Computed values

With transition-state theory with Eckart tunneling on ωB97M-V//ωB97X-D3(BJ), we obtain for the gas-phase addition reaction of OsO4 with HCl giving OsO3(OH)Cl (remark: not checked against measurements; may be far slower at low pressure) a log10 of the rate constant in cm³ molecule⁻¹ s⁻¹ (100 °C, high-pressure limit) of -25.6, a log10 of the rate constant in cm³ molecule⁻¹ s⁻¹ (200 °C, high-pressure limit) of -22.9, a log10 of the rate constant in cm³ molecule⁻¹ s⁻¹ (300 °C, high-pressure limit) of -21.0 and a log10 of the rate constant in cm³ molecule⁻¹ s⁻¹ (400 °C, high-pressure limit) of -19.7.
Calculations on MoO2Cl2 adsorbed on a full inhibitor layer of acetic acid (bound by AcOH → C2H3O2* + H*; 3.2 per nm²), less one molecule per cell, on bare C54 TiSi2(001) surface (supercell area of 1.57 nm²) with r2SCAN+rVV10 (remark: not checked against measurements; the slab has a lower form) yield a molecular adsorption energy (negative if bound) of -3.13 eV.
With ωB97M-V//ωB97X-D3(BJ), we obtain for gas-phase elimination of atomic oxygen from Ta(O)H2⁺ yielding TaH2⁺ (remark: not checked against measurements) a dissociation energy at 0 K of 7.57 eV.
Calculations on a Ga atom (bonded to 5 O; to 4 O without the defect; 3.12 Å from the defect) at an O vacancy holding one H (charge +1; as H on metal; the missing O was bonded to 1 In and 2 Zn; nearest metals Zn at 2.0 Å, Zn at 2.2 Å, In at 2.5 Å, Zn at 3.0 Å and In at 3.1 Å) in amorphous oxide with a metal composition of In:Ga:Zn = 2:1:3 with HSE06 on r2SCAN geometries (remark: such values missed their lab check; a learned potential made the glass) yield a quadrupole coupling C_Q of ⁷¹Ga of 14.3 MHz.